Computed values

r²SCAN+rVV10 run on InPS4 (P-1, triclinic) finished: linear pressure coefficient of Eg = -99.1 meV/GPa, calculated derivative of the band gap with respect to ln V = 1.68 eV, calculated hydrostatic deformation potential of the lowest direct gap (dE/d ln V) = 0.73 eV, bulk modulus (K) = 17.0 GPa